Computed values

Calculations on interstitial Al at the Σ5 (210)[001] symmetric tilt grain boundary in rock-salt TiN (most stable site, one solute atom per 0.80 nm²) with r2SCAN yield a shortest Al-N distance from the solute of 1.86 Å, a Bader charge of the Al solute of 0.89 e and a Voronoi volume of the Al solute of 14.5 Å³.